Simulation summary

Pt_i in LiNbO3-type LiTaO3 was studied in DFT (r2SCAN) (remark: the spin is unsure; a lower state may be missing; the guest may have taken a host atom's site), where its unpaired electrons (charge +6) equals 2, its unpaired electrons (charge +5) equals 1, its unpaired electrons (charge +4) equals 0.0, its unpaired electrons (charge +2) equals 0.0, its local moment on the Pt atom (charge +6, in its PAW sphere) equals 0.55 μB and its local moment on the Pt atom (charge +5, in its PAW sphere) equals 0.34 μB.
Within rev-vdW-DF2, cyclo[C(CH2CH3)CH2CH2CHCH] adsorbed on Al/Ru-terminated RuAl(110) is found to have a net Bader charge on the adsorbate of -0.40 e, a work function change on adsorption (one adsorbate per 1.01 nm²) of -0.91 eV and a highest harmonic wavenumber of the adsorbate of 3019 cm-1.
In2S3 bilayer (α-In2Se3 type) with the upper layer fourfold side down on the lower layer fourfold side up, sliding from AcBbA BcCaB to AcBbA CaAbC (biaxial strain ε = +4%, site order: bottom to top, uppercase = anion) was studied in r2SCAN+rVV10 (remark: not checked against measurements), where its energy of a shear domain wall (Frenkel-Kontorova model) equals 0.765 eV/nm, its energy of a tensile domain wall (Frenkel-Kontorova model) equals 1.377 eV/nm and its width of a tensile domain wall (Frenkel-Kontorova model) equals 5.20 nm.
Within DFT (r2SCAN), an O atom (bonded to 3 In at 2.10 to 2.13 Å) in a-InGaO (In:Ga = 1:2) (quenched, defect-free, sample ID 6) (remark: such values missed their lab check; a learned potential made the glass) is found to have a quadrupole coupling C_Q of ¹⁷O of 4.50 MHz and a field-gradient asymmetry η of 0.24.
An O atom (bonded to 1 In and 3 Zn; 3.05 Å from the defect) at an O vacancy (charge 0; the missing O was bonded to 3 In and 1 Zn; nearest metals In at 2.2 Å, In at 2.3 Å, Zn at 2.4 Å, Zn at 3.2 Å and Zn at 3.2 Å) in amorphous In-Ga-Zn-O (In:Ga:Zn = 2:1:3) was studied in DFT (r2SCAN) (remark: not checked against measurements; a learned potential made the glass; it may ionize in a larger cell; includes a lasting rearrangement of the glass; with the core hole its sign may differ), where its initial-state O 1s binding-energy shift (relative to its element's mean in the defect-free film) equals 0.36 eV and its initial-state O 1s binding-energy shift (relative to the same atom without the defect) equals 0.21 eV.
An O atom (bonded to 2 In and 1 Ga; 2.56 Å from the defect) at interstitial H (charge -1; as H on metal; nearest metals Ga at 1.6 Å, Zn at 1.8 Å, Ga at 2.9 Å, Ga at 3.2 Å and In at 3.4 Å) in amorphous In-Ga-Zn-O (In:Ga:Zn = 3:2:1) was studied in DFT (r2SCAN) (remark: such values missed their lab check; a learned potential made the glass; usually not the lowest form at this charge), where its quadrupole coupling C_Q of ¹⁷O equals 5.38 MHz and its field-gradient asymmetry η equals 0.42.
An N atom (bonded to 2 C and Sn; one of 3 alike) of intact adsorbed Sn(NMe2)4 on F–Si(100)(2×1) with one Si–F bond per dimer atom (at a coverage of 0.85/nm²) was studied in PBEsol ΔSCF on r2SCAN+rVV10 geometries (remark: its lab check passed, but had no case like this; at best metastable, as a reacted form is lower), where its core-level N 1s binding energy (from the vacuum level of the adsorbate-free surface, calibrated to one measured line) equals 404.55 eV.
Within r2SCAN on r2SCAN+rVV10 geometries, a surface Pd atom (bonded to 9 Pd, and to N of the adsorbate; 0.1 Å above the adsorbate-free surface's top heavy atom; one of 2 alike) beside the adsorbed product of the step NH3 → NH2* + H* (NH3 dissociates at a bond to H) on bare Pd(111) (coverage 0.95 per nm²) (remark: the product may have lower forms) is found to have a Bader charge of Pd (ground state) of 0.15 e, a Bader charge of Pd (with the core hole, counting its charge) of 0.28 e and a range of the initial-state Pd 3d5/2 shifts over the like atoms (highest less lowest) of 0.07 eV.
An O atom (bonded to 4 In; 3.95 Å from the defect) at interstitial H (charge +1; as a hydroxyl; nearest metals In at 2.4 Å, In at 2.7 Å, In at 2.8 Å, In at 2.9 Å and In at 3.7 Å) in In2O3 (amorphous) was studied in DFT (r2SCAN) (remark: not checked against measurements; a learned potential made the glass; without the cell's charged background, about 0.2 eV higher per unit of positive charge; with the core hole its sign may differ), where its initial-state O 1s binding-energy shift (relative to its element's mean in the defect-free film) equals -0.57 eV and its initial-state O 1s binding-energy shift (relative to the same atom without the defect) equals 0.06 eV.
B_Te in tellurobismuthite (Bi2Te3) (Wyckoff position 6c, coordinated by 3 Bi and 2 Te at 3.36 Å on average) was studied in r2SCAN+rVV10 with HSE06 band edges (remark: a further charge may be stable; this method missed its lab check), where its highest stable charge equals 5 e.
Os on Al's site in wurtzite AlN in P63mc (charge +2, spin 1/2, about Cs symmetry, nucleus: Al with 4 N at 1.85 to 1.97 Å, 3.15 Å from the atom with the most spin, mean of 2 alike) was studied in hybrid DFT (HSE06), where its quadrupole coupling eQVzz/h of ²⁷Al equals 9.59 MHz, its field-gradient asymmetry η equals 0.33, its net spin on the atom (in its Voronoi cell) equals 0.008 electrons, its net s spin on the atom (in its PAW sphere) equals 0.002 electrons, its net p spin on the atom (in its PAW sphere) equals 0.004 electrons and its net d spin on the atom (in its PAW sphere) equals 0.002 electrons.
Within DFT (r2SCAN), a Zn atom (bonded to 4 O; 3.04 Å from the defect) at an O vacancy holding two H (charge 0; as two H on metals; the missing O was bonded to 2 In and 2 Zn; nearest metals Zn at 1.9 Å, In at 2.4 Å, Zn at 2.6 Å, In at 2.8 Å and Zn at 3.0 Å) in a-InZnO (In:Zn = 1:2) (remark: such values missed their lab check; a learned potential made the glass) is found to have a quadrupole coupling C_Q of ⁶⁷Zn of -18.8 MHz and a field-gradient asymmetry η of 0.23.
Within LAK + Landauer transport, the Σ85 (760)[001] symmetric tilt grain boundary in fcc Rh (remark: the same calculation in r2SCAN missed its lab check; a lower structure may exist; may depend on the cell's size) is found to have a specific resistance of 0.110 fΩ m², a mean electron reflection probability of 20.6 % and a Landauer conductance per area of 1.865 ×10¹⁵ S/m².
a shorted Hf0.5Zr0.5O2-based FeCAP (Pca21 phase, (111) orientation) with Rh(111) electrodes (6 cation planes thick, ordered alloy, fcc Rh strained to fit the film, abrupt single-domain model, polarization counted from cubic fluorite, with 1/2 O removed for each outermost cation at its top interface) was studied in LDA on r2SCAN+rVV10 geometries (remark: not checked against measurements; such voltages were far off in lab checks, mostly with the wrong sign), where its built-in voltage (top electron barrier minus bottom, at zero displacement field) equals -0.21 V.
Within DFT (r2SCAN), a Zn atom (bonded to 4 O; 2.74 Å from the defect) at an O vacancy with one H 2.4 Å away (charge -1; as H on metal; the missing O was bonded to 4 Zn; the metals nearest to the vacant site are Zn at 1.6 Å, Zn at 1.6 Å, Zn at 1.8 Å, Zn at 2.3 Å and Zn at 3.2 Å) in a-GaZnO (Ga:Zn = 1:5) (remark: such values missed their lab check; a learned potential made the glass; the structure isn't a minimum in HSE06; it may ionize in a larger cell; metals trap two of the electrons, and in HSE06 such forms are almost never as stable as charge +1; the sign means little, as η is near 1) is found to have a quadrupole coupling C_Q of ⁶⁷Zn of 24.8 MHz and a field-gradient asymmetry η of 0.96.
Within r2SCAN+rVV10, a free-standing (01-11) film of hexagonal La2O3, space group P-3m1, 6 cation layers thick (3 oxygen each replaced by 2 fluorine on each side per 55 Å² cell, 2×1 in-plane supercell, Miller indices from a 3.9×3.9×6.1 Å cell) (remark: the same calculation in HSE06 missed its lab check; the k-mesh can miss a band edge) is found to have an ionisation energy (from the bulk band edge, mean of both faces) of 6.54 eV.
Within hybrid DFT (HSE06), the Li_Ga–Be_i pair in hexagonal GaN (lowest-energy configuration for each charge state) (remark: not checked against measurements) is found to have a relaxation volume (charge +1, Fermi level at the valence band top) of 2.4 Å³, a relaxation volume (charge +1, Fermi level at the conduction band bottom) of 8.5 Å³, a slope of the formation energy with tensile biaxial strain in the (001) plane (charge +1, Fermi level at the valence band top) of -71 meV/%, a slope of the formation energy with tensile strain under uniaxial stress along [100] (charge +1, Fermi level at the valence band top, minimum over orientations) of -43 meV/% and a slope of the formation energy with tensile strain under uniaxial stress along [100] (charge +1, Fermi level at the valence band top, maximum over orientations) of 14 meV/%.
the entrance-channel complex of the protolysis TaBr5(g) + HN(CH3)2(g) → Ta(N(CH3)2)Br4(g) + HBr(g) (singlet spin state) was studied in ωB97M-V//ωB97X-D3(BJ) (remark: not checked against measurements), where its enthalpy at 298 K relative to the separated reactants equals -127.0 kJ/mol.
Within r2SCAN+rVV10, HBr adsorbed on InP(100)-(2×2), ending in P dimers with one H each (coverage 0.72 per nm², intact) (remark: at best metastable, as a reacted form is lower in r2SCAN+rVV10) is found to have a shortest bond from adsorbate H to surface P of 1.96 Å and a largest change in Br-H bond length on adsorption of 0.118 Å.
thermal ALD of Co on Co(0001) from Co(acac)2, then AlH3(N(CH3)3) (doses: 10 Pa for 2 s then 100 Pa for 10 s, with 5 s purges, acac: acetylacetonate) was studied in a mean-field microkinetic model on RPBE//rev-vdW-DF2 (worse than guessing on published processes) (remark: this model missed its lab check; the model has no sink for the precursor's carbon, so any that stays limits growth; saturation is unsure, as dense layers rebuild the surface; the cycles deposit an excess of the co-reactant's metal, with solid CoAl favoured; the co-reactant alone keeps depositing its own metal), where its net Co growth per cycle (100 °C) equals 0.00 atoms/nm², its net Co growth per cycle (200 °C) equals 0.00 atoms/nm², its net Co growth per cycle (300 °C) equals 0.00 atoms/nm² and its net Co growth per cycle (400 °C) equals 0.00 atoms/nm².
adsorbed acacH (enol) on the bare NiO(100) surface (associative (non-dissociative) adsorption at 0.73 nm⁻²) was studied in r2SCAN+rVV10 (remark: not checked against measurements; no Hubbard U), where its adsorption energy (negative if bound) equals -1.27 eV.
Within r2SCAN on HSE06 geometries, B on Si's site next to O on N's site in Si2N2O in Cmc21 (charge -1, spin 1/2, about C1 symmetry, nucleus: B with 1 O at 1.44 Å, 2 N at 1.54 Å and 1 Si at 2.27 Å, part of the defect and with the most spin) (remark: this charge is never the stable one) is found to have a quadrupole coupling eQVzz/h of ¹¹B of -0.27 MHz and a net spin on the atom (in its Voronoi cell) of 0.495 electrons.
Within PBEsol on HSE06 geometries, interstitial O (charge -2; 0.6 Å into the amorphous Al2O3 from the interface; nearest its centre are O at 0.0 Å, Al at 1.8 Å and Al at 1.9 Å) in a stack of amorphous Al2O3 on amorphous InGaZn4O7 (remark: atoms' shifts narrowly missed their lab check; one small model of the interface; includes a wider rearrangement of the stack) is found to have an initial-state O 1s binding-energy shift caused by the defect (one atom 2.7 Å from the defect's centre, the lower in value of 2 sorts there) of -0.75 eV, an initial-state O 1s binding-energy shift caused by the defect (one atom 2.7 Å from the defect's centre, the higher in value of 2 sorts there) of -0.41 eV, an initial-state Al 2p binding-energy shift caused by the defect (one atom 2.7 Å from the defect's centre) of -0.83 eV, an initial-state O 1s binding-energy shift caused by the defect (one atom 2.8 Å from the defect's centre) of -1.13 eV, an initial-state O 1s binding-energy shift caused by the defect (one atom 2.9 Å from the defect's centre, the lower in value of 2 sorts there) of -1.09 eV and an initial-state O 1s binding-energy shift caused by the defect (one atom 2.9 Å from the defect's centre, the higher in value of 2 sorts there) of -0.74 eV.
H_i in tetragonal ZrSiO4 in I4_1/amd (charge +1, C1 symmetry, local vibrational mode: the 3rd highest of 4, a bend or wag of H across its bond to O, in a phonon gap) was studied in RPBE at r2SCAN's lattice (remark: its lab check passed, but had no case like this), where its harmonic wavenumber equals 831 cm-1.